Calculated properties

r2SCAN+rVV10 and r2SCAN predicts that ZnInF3 [Cmcm] has a frequency of the most intense IR-active phonon of 194 cm-1, an integrated IR intensity (strongest peak) of 326 km/mol, a sum of infrared (IR) band intensities of 1404 km/mol and a highest polar longitudinal optical phonon frequency of 455 cm-1.
DFT (r2SCAN) gives Mg₂TeO₅ [C2/c] (at a temperature of 300 K) a κ_lat (a axis) of 9.2 W/(m K), a lattice thermal conductivity along [010] of 8.7 W/(m K) and a κL,c of 14 W/(m K).
DFT (r2SCAN) gives SnGe4O9 [C2] a V/N of 13 Å³/atom.
DFT (r2SCAN) gives V₃C₂ [R3̄c] an unscreened plasma energy ħω_pl of 3.7 eV, a root-mean-square Fermi velocity of 0.27 ×10⁶ m/s, a DOS at EF summed over both spin channels of 0.73 per eV per atom, an electron–phonon coupling constant λ of 0.72, a transport e-ph coupling strength (λtr) of 0.74 and a phonon energy ħω where cumulative λtr(ω) reaches λtr/2 of 27 meV.